hydroxyl-terminated wurtzite ZnO(0001) with bridging OH at a surface density of 5.6 nm⁻², surface Zn atom (bonded to 3 O, and to O of the adsorbate; 1.3 Å below the adsorbate-free surface's top heavy atom) beside the adsorbed product of the step O-ZnEt* + H2O2 → O-Zn(OEt)* + H2O (earlier: ZnEt2 binds at O-H and loses Et as C2H6), surface coverage 0.92 nm⁻² / PBEsol ΔSCF on r2SCAN+rVV10 geometries (remark: its lab check passed, but had no case like this; the slab has an unscreened polarization field; the slab's own field lowers the top's lines by roughly 0.2 eV against the substrate's; the product may have lower forms) / binding energy offset of the zinc 2p3/2 photoemission peak from the substrate's own peak: 0.15 eV